Calculated properties

According to r²SCAN+DMFT at 600 K with a fixed double counting, paramagnetic, with an assumed rate for phonons, CoFe<sub>6</sub> (R-3m) has a dc resistivity ρ at T = 600 K (DMFT) of 65 μΩ-cm and a DMFT Seebeck coefficient at 600 K of -0.1 μV K⁻¹.
According to r²SCAN+DMFT at 600 K, paramagnetic, with an assumed rate for phonons, Ir<sub>2</sub>SrO<sub>6</sub> (P-31m) (remark: with mostly assumed scattering) has a dc resistivity ρ at T = 600 K (DMFT) of 324 μΩ-cm and a DMFT Seebeck coefficient at 600 K of -16.9 μV K⁻¹.
According to r²SCAN+DMFT at 600 K, paramagnetic, with an assumed rate for phonons, V<sub>3</sub>N<sub>2</sub> (R-3c) (remark: with mostly assumed scattering) has a dc resistivity ρ at T = 600 K (DMFT) of 66 μΩ-cm and a DMFT Seebeck coefficient at 600 K of -3.6 μV K⁻¹.
At the r²SCAN+DMFT at 600 K, paramagnetic, with an assumed rate for phonons level, cubic perovskite FeSrO<sub>3</sub> shows a dc resistivity ρ at T = 600 K (DMFT) of 322 μΩ-cm and a DMFT Seebeck coefficient at 600 K of -38.5 μV K⁻¹.